DFT results

dissociation of adsorbed AlF3 into adsorbed AlF2 and F on the Al/Co-terminated CoAl(110) surface by r2SCAN+rVV10//rev-vdW-DF2 (remark: this method puts whole depositions too far uphill; the slab's lower magnetic state isn't used) => reaction energy with each species adsorbed separately 0.49 eV
dissociation step *Co(CO)3 → *Co(CO)2 + *CO on the (110) facet of CoSi2 terminated by both Co and Si by r2SCAN+rVV10//rev-vdW-DF2 (remark: this method puts whole depositions too far uphill) => reaction energy with each species adsorbed separately -0.30 eV
Ru(CO)2* fragmentation step giving Ru(CO)* + CO* on an Ru(0001) slab by rev-vdW-DF2 (remark: this method puts whole depositions too far uphill) => reaction energy with each species adsorbed separately 0.18 eV
Al(CH3)2Cl* + ScCl3* -> Al(CH3)2Cl2* + ScCl2* on Al/Sc-terminated Al3Sc (111) by optB88-vdW//rev-vdW-DF2 (remark: this method puts whole depositions too far uphill) => reaction energy with each species adsorbed separately 1.00 eV
amorphous HfO2 with 6.7×10¹⁴ OH/cm², reaction O-H* + HfCp(NMe2)3 → O-Hf(NMe2)3* + CpH (HfCp(NMe2)3 = (cyclopentadienyl)tris(dimethylamido)hafnium), simulation cell cross-section 1.19 nm² by r2SCAN+rVV10 (remark: not checked against measurements; one patch of a glass that a learned potential made; other bonds change too) => E(adsorbed products) − E(separated reactants) -0.88 eV, overall reaction energy, separated reactants to separated products -0.36 eV, E_des of the gaseous product 0.52 eV
disordered RuO2/Ru(0001) with 3.8 OH nm⁻², a stand-in for ruthenium's native oxide, reaction Ru(tmm)(CO)3 → Ru(tmm)(CO)2* + CO (Ru(tmm)(CO)3 = tricarbonyl(trimethylenemethane)ruthenium) at a full inhibitor layer of acetic acid (bound by AcOH + OH* → C2H3O2* + H2O; 3.8 per nm²), less one molecule per cell,, simulation cell cross-section 1.57 nm² by r2SCAN+rVV10 (remark: not checked against measurements; one patch of a glass that a learned potential made; the reference layer relaxed to a lower form) => overall reaction energy, separated reactants to separated products 0.65 eV
amorphous SiO2 with 4.1×10¹⁴ OH/cm², reaction OH* + iPrOH → OiPr* + H2O (iPrOH = isopropanol), simulation cell cross-section 1.45 nm² by rev-vdW-DF2//r2SCAN+rVV10 (remark: not checked against measurements; one patch of a glass that a learned potential made; the gaseous product is hardly bound there; the slab has a lower form) => E(adsorbed products) − E(separated reactants) -0.14 eV
CH3OH(ads) → CH3(ads) + OH(ads) on NiSi(010) (Ni–Si termination, axis order b < a < c) by r2SCAN+rVV10//rev-vdW-DF2 (remark: not checked against measurements) => reaction energy with each species adsorbed separately -1.99 eV
amorphous Al2O3 with 7.2×10¹⁴ OH/cm², reaction C4H11O3Si* + H* → C4H10 + H2O3Si* at a full inhibitor layer of butyltrihydroxysilane (bound by Si(nBu)(OH)3 + OH* → SiC4H11O3* + H2O; 3.6 per nm²), simulation cell cross-section 1.11 nm² by r2SCAN+rVV10 (remark: this method missed its lab check on layers' densities and losses; one patch of a glass that a learned potential made; the slab has a lower form) => ΔE_rxn (adsorbed products) -0.43 eV, ΔE_rxn (separated products) -0.05 eV, E_des of the gaseous product 0.38 eV
CH3CH2CH3(a) → CH3CH2CH2(a) + H(a) on the Ir(111) facet by optB88-vdW//rev-vdW-DF2 (remark: not checked against measurements) => reaction energy with each species adsorbed separately -0.02 eV
hydroxylated wz-ZnO(0001) with 5.6 bridging OH per nm², reaction O-H* + O-GaEt2* → (O)2GaEt* + C2H6 (later ligand exchange; following O-H* + GaEt3 → O-GaEt2* + C2H6; the grafted Ga is bonded to one O and one OH of the surface), periodic surface cell, 1.08 nm² by r2SCAN+rVV10 (remark: not checked against measurements; may be largely strain; the polar slab has an unscreened field) => energy of reaction to the separated products 0.79 eV, pre-desorption reaction energy (to adsorbed products) 0.42 eV, desorption energy of the gas-phase product 0.37 eV
BHBr2(a) → BHBr(a) + Br(a) on the Mo(110) facet by optB88-vdW//rev-vdW-DF2 (remark: not checked against measurements) => reaction energy with each species adsorbed separately -1.12 eV